DFT results

Crystal  Symmetry  Method  Average volume per atom [Å3/atom]
AlCu$_{3}$  P4/mmm  PET-OMat-S (machine-learned potential)  12.4